First-principles data

tetragonal WSi2 (I4/mmm), Ag substituting for W (Ag_W) | DFT-r2SCAN (remark: not checked against measurements; may not be converged with the cell's size) | solution energy of Ag relative to bulk Ag and bulk W: 4.24 eV
hydrogenated amorphous SiCN with 39 atomic percent hydrogen (simulated as Si36N22C28H54), one N2 molecule, lowest-energy solute site in one amorphous cell, centred 3 Å from the nearest atom of the solute-free host, minimum solute–host separation r(N–H) = 2.77 Å | PBE0-D3(BJ) on r²SCAN+rVV10 geometries (remark: not checked against measurements; the glass is a bond-switching model) | dissolution energy (referenced to the free gas, negative if favorable): -0.31 eV
Cu_i in amorphous Ta2N, optimized from starting points in the largest free-volume pockets, avg. over sites | RPBE on r²SCAN geometries (remark: not checked against measurements; a learned potential made the glass; the glass settled further at some sites) | formation energy with μ_Cu = E(bulk Cu): 0.06 eV
Al_i in amorphous Si4O5N2, +2 charge state, Fermi level at the middle of the gap, averaged over supercells using the most stable site in each | PBEsol on r²SCAN geometries (remark: not checked against measurements; a learned potential made the glass; charge or spin leaves the guest in some cells) | formation energy with μ_Al = E(bulk Al): 2.20 eV | solution energy relative to an isolated Al atom: -1.61 eV